Calculated properties

When the initial uptake of tricarbonyl(trimethylenemethane)ruthenium after the inhibitor benzotriazole (100 Pa; a full layer wherever it stays) on bare Ru(0001) versus methylated amorphous SiO2 (a model of SiOCH), with 2.8 Si-CH3 and 1.4 OH per nm² (precursor at 10 Pa) is calculated with transition-state theory on rev-vdW-DF2//r2SCAN+rVV10 (no better than guessing on published processes) (remark: this method missed its lab check on sticking probabilities; first steps on ideal surfaces, not a film's selectivity; one patch of a glass that a learned potential made; the limits are for a further step that takes 1 s or no time; the slab may have a lower form; this approach missed its lab check on selectivity; uptake on Ru(0001) is rough; uptake on SiOCH may be too low), the lower limit of log10 of the uptake rate on Ru(0001) over that on SiOCH (250 °C) is 9.9, the lower limit of log10 of the uptake rate on Ru(0001) over that on SiOCH (350 °C) is 8.2, the upper limit of log10 of the uptake rate on Ru(0001) over that on SiOCH (250 °C) is 12.2 and the upper limit of log10 of the uptake rate on Ru(0001) over that on SiOCH (350 °C) is 12.3.